Relaxed structures from a DFT study of Ga on Al's site near the interface of Al2O3 on Al0.25Ga0.75N(0001)

They can include metastable forms and reference structures, such as a clean host or a free molecule. Learned potentials proposed many of the starting structures, and made any amorphous part.

A periodic cell (Al141Ga113H8N150O158, charge -2), relaxed in HSE06:
570
Lattice="11.037 11.47 0 -11.92 11.47 0 -0.3357 -0.4538 23.5157" pbc="T T T"
N -8.429 12.365 0.025
N 3.048 12.352 0.019
N 2.527 4.004 0.124
N -0.531 4.798 0.114
N -3.636 5.497 0.079
N 0.799 10.092 0.064
N 5.133 14.649 0.053
N -6.343 14.654 0.052
N 2.085 15.464 0.12
N -0.971 16.27 0.101
N -4.077 16.969 0.073
N 0.359 21.567 0.066
N 0.355 1.687 0.206
N 4.709 6.294 0.211
N -4.559 8.595 0.19
N 6.921 8.593 0.189
N -0.087 13.154 0.201
N -3.196 13.871 0.155
N 8.28 13.87 0.159
N 4.269 17.763 0.212
N 1.732 7.084 0.285
N -1.441 7.845 0.327
N -7.533 9.334 0.254
N 3.945 9.328 0.255
N -2.367 10.923 0.325
N 9.116 10.921 0.325
N -5.387 11.637 0.322
N 6.092 11.633 0.321
N 1.294 18.554 0.277
N -1.875 19.317 0.311
Al -6.747 12.934 0.733
Al 4.728 12.929 0.731
Ga 1.739 13.647 0.726
Ga -9.739 13.655 0.729
Ga -1.443 14.484 0.745
Ga -4.569 15.193 0.689
Ga 6.901 15.191 0.693
Ga -1.006 3.01 0.753
Ga 1.217 5.258 0.806
Ga -1.91 6.002 0.811
Ga -4.942 6.766 0.785
Ga -8.913 10.629 0.758
Ga 2.563 10.623 0.76
Ga -0.526 11.343 0.806
Ga -7.601 15.938 0.771
Ga 3.873 15.935 0.767
Ga 0.776 16.724 0.796
Ga -2.345 17.473 0.799
Ga -5.382 18.234 0.783
Al 3.044 19.047 0.846
Ga -0.086 19.824 0.849
Ga -0.964 22.813 0.81
Al 3.484 7.575 0.851
Ga 0.351 8.356 0.853
Ga -2.815 9.096 0.898
Ga 8.67 9.09 0.893
Al -5.816 9.838 0.862
Al 5.663 9.835 0.862
Al -3.638 12.192 0.881
Al 7.841 12.188 0.881
N -0.969 2.973 2.707
N 4.309 4.494 2.73
N -4.963 6.801 2.739
N 6.518 6.8 2.738
N 3.392 7.562 2.736
N -5.825 9.893 2.747
N 5.655 9.891 2.747
N -8.933 10.672 2.719
N 2.545 10.669 2.721
N -0.536 11.374 2.749
N -6.755 12.867 2.675
N 4.723 12.864 2.675
N -9.773 13.643 2.703
N 1.706 13.638 2.7
N -1.408 14.444 2.7
N -4.526 15.2 2.69
N 6.949 15.197 2.692
N 3.866 15.961 2.726
N 2.95 19.033 2.732
N 1.232 5.305 2.76
N -1.873 6.016 2.766
N 0.387 8.309 2.794
N -2.76 9.092 2.814
N 8.722 9.09 2.81
N 10.943 11.374 2.751
N -3.684 12.156 2.759
N 7.796 12.153 2.759
N 0.792 16.774 2.751
N -2.311 17.486 2.756
N -0.054 19.779 2.791
Ga 2.543 3.979 3.347
Ga -7.618 9.368 3.346
Ga 3.862 9.368 3.348
Al -5.423 11.655 3.337
Al 6.055 11.654 3.338
Al -8.483 12.403 3.337
Al 2.995 12.402 3.339
Ga -6.285 14.667 3.321
Ga 5.188 14.666 3.323
Ga 2.1 15.447 3.345
Ga 0.358 1.7 3.357
Ga -0.536 4.75 3.383
Ga -3.655 5.505 3.36
Ga 4.749 6.286 3.355
Al 1.675 7.047 3.376
Ga -1.417 7.809 3.384
Ga -4.532 8.58 3.406
Ga 6.95 8.58 3.405
Ga 0.802 10.119 3.398
Ga -2.321 10.892 3.392
Ga 9.159 10.889 3.393
Ga -0.083 13.172 3.357
Ga -3.187 13.95 3.354
Ga 8.286 13.947 3.354
Ga -0.974 16.22 3.38
Ga -4.088 16.976 3.359
Ga 4.303 17.753 3.354
Al 1.234 18.513 3.374
Ga -1.856 19.275 3.384
Ga 0.362 21.587 3.396
N 6.077 11.649 5.237
N -5.405 11.65 5.234
N 0.306 1.724 5.312
N -2.701 2.477 5.312
N 2.538 3.979 5.298
N -0.558 4.709 5.341
N -3.674 5.546 5.312
N -6.692 6.312 5.308
N 4.792 6.316 5.31
N 1.66 7.037 5.273
N -1.449 7.84 5.333
N -7.647 9.388 5.293
N 3.835 9.387 5.296
N -10.659 10.129 5.338
N 0.819 10.129 5.341
N -2.312 10.839 5.34
N 9.169 10.838 5.344
N -8.523 12.369 5.252
N 2.959 12.367 5.253
N -0.136 13.195 5.312
N -3.139 13.949 5.312
N -6.281 14.687 5.276
N 5.195 14.686 5.279
N 2.096 15.444 5.291
N -0.996 16.178 5.334
N -4.107 17.017 5.311
N 1.216 18.502 5.271
N -1.891 19.305 5.332
N -4.497 8.562 5.354
N 6.986 8.562 5.353
Ga 2.091 2.194 5.947
Al -0.981 2.96 5.948
Ga -4.072 3.734 5.919
Ga 4.315 4.508 5.892
Ga -1.882 6.029 5.924
Al -4.959 6.806 5.913
Al 6.531 6.805 5.912
Ga -8.057 7.581 5.917
Ga 3.425 7.583 5.916
Ga 0.342 8.331 5.939
Al -2.751 9.089 5.933
Al 8.732 9.084 5.934
Ga -5.855 9.87 5.912
Ga 5.629 9.869 5.912
Al -8.933 10.632 5.923
Al 2.546 10.633 5.924
Ga -3.64 12.152 5.922
Ga 7.84 12.15 5.925
Ga -6.75 12.901 5.898
Ga 4.73 12.9 5.902
Ga -4.508 15.206 5.917
Ga 3.865 15.975 5.901
Ga -2.311 17.492 5.937
Ga -0.099 19.797 5.935
Ga -0.093 -0.081 5.965
Ga 1.217 5.256 5.952
Ga -0.538 11.393 5.965
Ga 1.65 13.664 5.954
Al -1.418 14.436 5.959
Ga 0.777 16.717 5.961
N 4.262 4.499 7.829
N -4.958 6.807 7.797
N 6.534 6.806 7.798
N -2.733 9.103 7.825
N 8.749 9.101 7.827
N -8.918 10.611 7.82
N 2.564 10.603 7.817
N -6.77 12.921 7.843
N 4.721 12.916 7.847
N 3.814 15.962 7.839
N -0.06 -0.047 7.92
N 2.051 2.232 7.921
N -0.985 2.909 7.856
N -4.046 3.703 7.867
N 1.244 5.231 7.924
N -1.867 6.017 7.862
N -8.053 7.624 7.86
N 3.43 7.621 7.865
N 0.343 8.318 7.884
N -5.902 9.878 7.852
N 5.584 9.875 7.854
N -0.509 11.42 7.916
N -3.645 12.178 7.871
N 7.842 12.178 7.88
N 1.614 13.692 7.92
N -1.421 14.389 7.866
N -4.491 15.176 7.861
N 0.81 16.685 7.922
N -2.292 17.476 7.878
N -0.103 19.793 7.872
Ga -6.738 6.296 8.427
Ga 4.758 6.299 8.417
Ga -4.527 8.621 8.438
Ga 6.958 8.618 8.441
Ga -6.297 14.708 8.439
Ga 5.176 14.709 8.448
Al 0.324 1.693 8.546
Al -2.736 2.453 8.46
Al 2.565 3.974 8.479
Ga -0.579 4.724 8.506
Ga -3.647 5.528 8.468
Ga 1.675 7.058 8.509
Ga -1.429 7.801 8.508
Al -7.63 9.378 8.471
Al 3.856 9.379 8.466
Ga -10.671 10.092 8.541
Ga 0.805 10.102 8.538
Ga -2.296 10.895 8.507
Ga 9.193 10.888 8.503
Ga -5.429 11.665 8.499
Ga 6.058 11.661 8.501
Ga -8.53 12.392 8.511
Ga 2.954 12.39 8.514
Al -3.175 13.923 8.457
Al 2.117 15.43 8.521
Ga -4.072 16.991 8.476
Ga 1.222 18.513 8.505
Ga -1.862 19.264 8.513
Al -0.117 13.163 8.553
Ga -0.988 16.194 8.572
N -2.705 2.476 10.34
N -6.73 6.273 10.342
N 4.769 6.278 10.335
N -3.162 13.939 10.317
N 2.638 3.987 10.388
N -3.673 5.545 10.41
N -4.55 8.703 10.365
N 6.936 8.695 10.373
N -7.634 9.423 10.361
N 3.863 9.403 10.356
N -2.283 10.893 10.45
N 9.215 10.888 10.448
N -5.484 11.676 10.444
N -6.331 14.746 10.368
N 5.166 14.743 10.377
N 2.214 15.397 10.426
N -4.103 17.006 10.421
N 1.223 18.5 10.423
N 0.296 1.691 10.495
N -0.61 4.706 10.473
N 1.689 7.033 10.481
N -1.424 7.769 10.451
N 0.849 10.049 10.497
N -10.631 10.054 10.505
N 6.03 11.666 10.455
N 2.95 12.337 10.459
N -8.565 12.37 10.478
N -0.146 13.137 10.476
N -1.865 19.239 10.455
N -1.01 16.184 10.557
Ga -4.077 3.726 10.919
Ga 1.224 5.208 10.893
Ga -4.515 15.178 10.917
Al -1.029 2.941 11.045
Al 4.371 4.563 10.984
Ga -4.995 6.868 10.958
Ga 6.51 6.861 10.961
Ga -8.034 7.59 10.969
Ga 3.496 7.599 10.972
Ga -2.745 9.119 11.007
Ga 8.744 9.108 10.998
Al -5.896 9.909 10.989
Al 5.594 9.904 10.997
Ga -6.804 12.988 11.025
Ga 4.692 12.978 11.019
Al 3.926 16.023 11.023
Ga 2.077 2.236 11.066
Ga 0.334 8.27 11.144
Al -8.926 10.606 11.117
Al 2.566 10.592 11.108
Ga -3.658 12.178 11.072
Ga 7.839 12.162 11.056
Ga 1.629 13.639 11.124
Al -1.468 14.385 11.115
Ga 0.859 16.632 11.102
Ga -0.093 19.714 11.139
Ga -1.951 6.022 11.17
Ga -11.978 11.289 11.189
Ga -0.513 11.309 11.169
Ga -2.367 17.479 11.185
H -3.792 12.104 12.605
H 7.872 12.2 12.595
O 1.138 5.004 12.724
O 6.604 7.338 12.728
O -4.832 7.366 12.704
O -7.574 7.586 12.745
O -6.116 9.91 12.736
O 5.341 9.891 12.737
O -4.677 14.867 12.741
O 1.634 17.157 12.704
O 3.873 7.484 12.774
O -2.385 8.977 12.824
O -7.21 13.499 12.841
O 4.43 13.464 12.844
O -1.856 14.142 12.806
O 6.928 14.89 12.755
O -7.244 16.233 12.754
O 4.307 16.234 12.77
O -2.874 20.448 12.822
O -1.074 2.993 12.871
O 2.629 10.693 12.895
O -8.873 10.813 12.921
O 1.867 2.441 12.991
O -2.457 6.12 13.007
O 0.236 7.894 13.044
O -0.251 10.764 12.968
O 1.612 13.265 13.002
O -2.897 17.608 13.009
O -0.679 22.222 13.004
O -0.207 19.414 13.055
Ga 0.134 14.892 13.502
Al -3.295 7.667 13.558
Al -6.268 14.864 13.626
Al 5.271 14.9 13.625
Al -3.762 19.118 13.568
Al 0.508 3.568 13.668
Al -6.152 8.246 13.677
Al 5.331 8.284 13.694
Al 3.309 17.541 13.687
Al -2.721 2.871 13.765
Al 3.972 6.05 13.8
Al 0.823 6.391 13.782
Al -7.292 10.694 13.826
Al -3.302 14.287 13.786
Al 0.55 17.972 13.837
Al -0.87 9.263 13.94
Al 4.16 10.703 13.866
Al -1.359 20.675 13.921
Al 3.036 13.472 13.984
Al -8.606 13.627 13.986
Al 1.163 11.271 14.093
Al -10.333 11.173 14.212
O -0.366 5.392 14.62
O 8.275 12.758 14.62
O -0.706 17.04 14.648
O 2.392 6.18 14.659
O -3.289 12.717 14.686
Al -2.153 5.717 14.796
O -6.409 6.735 14.813
O -4.52 8.537 14.757
O 6.963 8.559 14.76
O 5.159 11.835 14.822
O -6.423 11.874 14.821
Al -2.515 17.201 14.771
O 5.103 6.762 14.912
O -7.243 9.289 14.882
O 4.269 9.274 14.888
O 3.737 14.89 14.852
O -7.765 14.985 14.858
O 1.975 17.832 14.913
O -1.914 7.594 15
O 2.769 12.021 15.03
O -8.867 12.198 15.035
O -2.868 15.455 15.016
O -2.361 19.121 14.994
O 0.434 0.819 15.076
O -2.418 3.962 15.076
O 0.734 9.702 15.084
O -2.019 10.204 15.12
O 9.497 10.204 15.112
O 0.005 12.273 15.091
O -5.197 14.384 15.063
O 6.3 14.38 15.071
Al -1.757 11.933 15.247
O 0.357 21.158 15.17
Al 9.732 11.923 15.271
O 0.826 3.363 15.405
Al 6.635 12.554 15.427
O 0.405 14.832 15.442
O -3.966 5.832 15.538
Al -4.909 12.525 15.452
O -4.391 17.338 15.526
Al -3.49 9.528 15.845
Al 8.032 9.528 15.83
Al -5.049 7.184 15.937
Al 6.508 7.233 16.005
Al -3.968 4.131 16.191
Al -4.384 15.632 16.155
Al -0.138 4.743 16.334
Al -0.522 16.206 16.308
Al 2.339 6.349 16.43
O -4.271 10.968 16.424
O 7.317 11.007 16.41
Al -7.443 12.222 16.358
Al 4.119 12.186 16.37
Al 0.547 1.939 16.564
Al -7.478 9.01 16.564
Al 4.026 9.009 16.569
Al 0.093 13.41 16.557
Al -7.564 15.334 16.594
Al 3.898 15.3 16.581
Al 1.867 17.822 16.631
O 2.49 8.108 16.724
Al 0.978 9.157 16.732
O -1.167 1.279 16.802
O -1.74 5.703 16.844
O -1.616 12.732 16.794
O -2.173 17.17 16.8
Al 0.55 20.648 16.823
O 0.747 6.1 16.925
Al -1.86 7.485 16.902
O -9.003 8.119 16.903
Al -2.284 18.946 16.913
O -3.501 8.184 17.003
O -5.797 12.801 17.039
O 5.745 12.797 17.034
O -3.939 19.654 16.999
O -6.207 7.895 17.204
O 5.302 7.92 17.23
O -8.113 13.748 17.153
O 3.396 13.697 17.15
O -5.982 15.885 17.222
O 5.485 15.862 17.225
O 0.284 17.5 17.151
O 3.281 5.127 17.295
O -0.666 8.769 17.292
O 3.991 10.635 17.324
O -7.544 10.653 17.306
O -1.11 20.254 17.312
O 2.848 16.543 17.366
O -0.216 3.413 17.563
O -0.686 14.87 17.566
O -2.986 3.704 17.682
O -3.432 15.177 17.657
Al 6.749 11.74 17.925
Al -4.779 11.752 17.931
Al -2.314 13.853 17.945
Al -1.865 2.387 17.966
O -10.425 12.821 18.027
O 1.063 12.817 18.029
O 1.562 9.819 18.345
O -9.907 9.86 18.415
Al -2.826 16.71 18.543
Al -2.4 5.254 18.565
O -3.451 12.57 18.644
O 8.049 12.576 18.666
Al -8.645 13.722 18.832
Al 2.798 13.686 18.806
O -1.752 7.129 18.884
Al -6.409 7.577 18.941
O -2.189 18.569 18.858
Al 5.065 7.578 18.951
Al -1.203 9.202 18.965
Al -6.021 16.014 19.035
Al 5.448 16.009 19.038
Al -1.633 20.677 18.989
O -5.589 10.708 19.102
O 5.919 10.705 19.097
Al -10.408 11.42 19.14
Al 1.071 11.385 19.105
O 2.109 3.606 19.228
Al 2.927 5.233 19.245
O -2.796 10.019 19.232
O 8.69 10.016 19.227
Al -7.409 10.576 19.216
Al 4.097 10.566 19.22
O -0.64 10.919 19.185
O -1.076 22.396 19.216
Al 0.279 3.365 19.337
O -6.806 5.918 19.341
O 4.654 5.915 19.315
O -7.716 8.74 19.296
O 3.74 8.729 19.267
Al -0.174 14.81 19.331
O 1.659 15.041 19.259
Al 2.517 16.654 19.288
O 1.69 6.574 19.371
O 1.316 18.032 19.432
O -0.926 2.068 19.499
O -0.838 4.845 19.514
Al 1.938 8.38 19.512
O -8.521 12.017 19.49
O 2.959 11.984 19.48
O -1.389 13.523 19.491
O -7.124 14.671 19.54
O 4.333 14.675 19.543
O -1.286 16.291 19.525
Al 1.522 19.842 19.525
O -3.955 5.116 19.582
Al -2.09 11.855 19.555
Al 9.403 11.866 19.577
O -4.39 16.585 19.574
Al -0.585 18.019 19.634
Al -0.18 6.58 19.69
Al -4.377 9.605 19.723
Al 7.115 9.595 19.727
O -4.99 8.015 19.81
O 6.488 8.011 19.817
O -0.308 19.88 19.932
O 0.12 8.439 19.954
O 1.139 11.122 21.022
O -10.344 11.155 21.046
O 0.545 3.529 21.224
O 3.041 5.048 21.183
O -7.5 10.545 21.204
O 3.989 10.524 21.197
O -5.213 13.472 21.235
O 6.263 13.471 21.233
O 0.094 14.972 21.228
O 2.621 16.479 21.202
O -9.434 8.617 21.349
O 2.045 8.593 21.342
O -2.645 11.993 21.29
O 8.841 11.997 21.301
O -8.513 13.687 21.439
O 2.967 13.657 21.442
Al -6.695 14.335 21.425
Al 4.773 14.328 21.419
O -6.129 16.152 21.441
O -1.086 17.761 21.435
O -2.552 3.766 21.484
Al -3.896 5.041 21.518
O -0.662 6.293 21.461
O -4.252 9.671 21.498
O 7.241 9.665 21.499
Al 2.742 11.837 21.546
O -2.997 15.236 21.482
O 5.354 16.142 21.451
Al -4.332 16.514 21.509
O -3.468 6.839 21.612
O -6.659 7.559 21.614
O 4.82 7.557 21.605
O -1.461 9.193 21.63
Al 0.469 9.516 21.624
Al -8.735 11.858 21.559
O -3.898 18.31 21.605
O -1.886 20.667 21.61
Al 0.036 21 21.629
Al -0.892 4.469 21.704
Al 1.789 15.003 21.746
Al -1.331 15.94 21.679
Al 2.237 3.565 21.755
Al -4.861 7.99 21.756
Al 6.625 7.986 21.76
Al -3.593 13.508 21.772
Al 7.88 13.508 21.779
Al 4.467 5.813 21.858
Al -7.809 8.93 21.899
Al 3.665 8.918 21.903
Al 4.032 17.28 21.859
Al -1.856 7.458 22.015
Al -2.739 10.391 22.02
Al 8.751 10.388 22.022
Al -2.276 18.92 21.993
H 0.016 1.21 22.703
H -0.427 12.681 22.697
H 1.366 6.654 22.782
H -5.697 11.165 22.814
H 5.782 11.161 22.813
H 0.922 18.123 22.774
